At the rev-vdW-DF2 level, Al–N(CH$_3$)$_2$ bond scission in Al(N(CH$_3$)$_2$)2Cl* yielding Al(N(CH$_3$)$_2$)Cl* and N(CH$_3$)$_2$* on the Al/Co-terminated CoAl(110) slab (remark: the barrier may be far too high, as the path may not begin at the reactant's lowest pose) shows a Al-N distance in the transition state (breaking bond) of 2.30 Å, a magnitude of the transition state's imaginary frequency (rigid slab) of 88 cm-1, a net Bader charge on the adsorbate in the transition state of -0.09 e and a zero-point correction to the forward barrier of -0.03 eV.